First-principles data

[Sr(HSO4)(H2O)7]⁺ cation in water, square antiprismatic, singlet, ligand bound by 1 sulfuryl O, protonated at sulfuryl O; ligand, in any protonation state: sulfate
functional: ωB97M-V/SMD//B3LYP-D4 with no outer waters
q_IAO(Sr): 1.78 e
intrinsic atomic orbital charge on the hydrogen sulfate ligand: -0.99 e
⟨q_IAO⟩ of the H₂O ligands: 0.03 e
IAO charge on the most positive H: 0.432 e

aqueous [SrBr(H2O)6]⁺, pentagonal bipyramidal, singlet
functional: ωB97M-V/SMD//B3LYP-D4 with no outer waters
q_IAO(Sr): 1.77 e
IAO-derived charge of ligand Br: -0.92 e
⟨q_IAO⟩ of the H₂O ligands: 0.03 e
IAO charge on the most positive H: 0.427 e

[Sr(C4H4O6)(H2O)6] (solvent: water), dodecahedral, singlet, ligand bound by 2 carboxyl O, protonated at alcohol O ×2; ligand, in any protonation state: L-tartrate
functional: ωB97M-V/SMD//B3LYP-D4 with no outer waters
q_IAO(Sr): 1.77 e
ligand IAO charge, L-tartrate: -1.77 e
⟨q_IAO⟩ of the H₂O ligands: 0.00 e
IAO charge on the most positive H: 0.423 e